The (11-20) surface of IrO3 (R-3c) (7.2 Å film) was studied in DFT-HSE06, where its electronic DOS in a window of about ±0.2 eV centered on the Fermi energy equals 0.368 states/eV per atom.
Within DFT-HSE06, Pd substituting for Ag in Ru6IrAg (P4/mmm) (1 in 4) is found to have an energy of substitution of -1.72 eV.
Within DFT-PBEsol, the (010) surface of Ag2HgSiSeTe3 (Cm) (4.4 Å film) is found to have an ionisation energy of 5.12 eV.
S substituting for Sb (site 1 of 2) in In5AlP4Sb2 (P3m1) (1 in 6) was studied in r2SCAN+D3(BJ)-ATM, where its total spin moment per cell equals 0.998 Bohr magnetons and its highest spin magnetic moment among all atomic sites equals 0.195 Bohr magnetons.
The (11-20) surface of LuCuSi (P63/mmc) (6.1 Å film) was studied in optB88-vdW, where its calculated energy gap equals 0.00 eV.
The (100) surface of NbNiSi2 (P4/nmm) (5.3 Å film) was studied in TM, where its E_vac − EF equals 4.64 eV.
Within DFT-PBEsol, intermetallic Nb3WMo2 (Cm, #8) is found to have a calculated energy gap of 0.00 eV.
Within DFT-HSE06, intermetallic Sc3Ir2In3 (P-62m, #189) (remark: doubtful: it includes the strain energy of another functional's geometry) is found to have a formation energy from the elements of -0.79 eV per atom.
Within DFT (LDA), a neutral Sb antisite on the Si site in Y6Si2SbTe3 (P-1, #2) (36-atom cell, from the pure elements) (remark: doubtful: it includes the strain energy of another functional's geometry) is found to have an energy of formation of -1.08 eV.
CdK2GeSe2S2 (C2, #5) was studied in DFT-r2SCAN, where its atomic volume equals 26.3 Å^3/atom.
The (11-20) surface of PtCuAl (P-3m1) (6.4 Å film) was studied in DFT-r2SCAN, where its surface energy γ equals 1.49 J m⁻².
A neutral Ag vacancy (13-fold site) in Ca2ScAg3 (P4/mmm) (24-atom cell) was studied in DFT-r2SCAN, where its average outward displacement of the defect's nearest neighbors equals -0.001 Å and its maximum atomic displacement in the host lattice equals 0.017 Å.